DFT results

Compound & Space group & Case & Method & Result \\
\hline
Co2NiAg & I4/mmm & Al substituting for Co, 1 in 18 & PBEsol & lattice parameter along the a axis 3.583 angstrom; unit-cell edge length c 7.525 angstrom; average distance from the impurity site to the 12 nearest atoms 2.611 angstrom; relative change in volume per atom 0.622 % \\
(010)-oriented C5Mo2Si3 surface & Imm2, orthorhombic & 22.9 Å film & HSE12s & density of states within about 0.2 eV of the Fermi energy 0.245 states/eV per atom \\
Sc2BiSbO8 & Immm & - & r²SCAN & hole effective mass (harmonic mean over directions) 1.639 m_e; shear modulus (VRH average) 87.79 GPa; Young's modulus E in the Hill approximation 226.4 GPa; excess enthalpy over a mechanical mixture of Cmmm ScBiO4 and Cmmm ScSbO4 1.768 meV atom⁻¹; Poisson's ratio from the Hill-averaged bulk and shear moduli 0.289; v_L (polycrystal) 6.940 km/s \\
AgSnY2 & P4/mmm, tetragonal & - & LDA+SOC & density of states within about 0.4 eV of the Fermi energy 0.823 states/eV per atom \\